formula; space group; system; theory; remark; surface energy γ [J/m^2]
ZrTi2V2N5(110) surface; I4/mmm; 6.4-Å-thick slab; HSE06 hybrid DFT; doubtful: it includes the strain energy of another functional's geometry; 0.5
CsClF; I4/mmm; (110) surface, 12.0 Å film; r2SCAN meta-GGA; -; 0.1
ScPdCu(100) surface; Cmcm; 8.5-Å-thick slab; MACE-MPA-0 (machine-learned potential); -; 1.3
RuCo2Ni2(001) surface; C2/m; 10.6-Å-thick slab; GGA-PBEsol; -; 3.1
Rh4NiZn; C2/m; (010) surface, 11.8 Å film; GGA-PBEsol; -; 2.8
Hf2Pt3(001) surface; I4/mmm; 7.3-Å-thick slab; N12; doubtful: it includes the strain energy of another functional's geometry; 2.2
Sc2Ni6Si; C2/m; (100) surface, 8.3 Å film; GGA-PBEsol; -; 2.2
CdPbO3; R-3; (10-11) surface, 9.3 Å film; LAK; doubtful: it includes the strain energy of another functional's geometry; 1.2
HoCd2; P6/mmm; (11-20) surface, 4.9 Å film; SevenNet-l3i5 (machine-learned potential); -; 0.6
Ca4IrZn; C2/c; (001) surface, 8.2 Å film; MACE-MPA-0 (machine-learned potential); -; 0.6
Pd2Sn4Sb(0001) surface; R-3m; 9.5-Å-thick slab; GGA-PBEsol; -; 0.7
Ir5Al6(001) surface; Immm; 19.0-Å-thick slab; HSE06 hybrid DFT; doubtful: it includes the strain energy of another functional's geometry; 2.0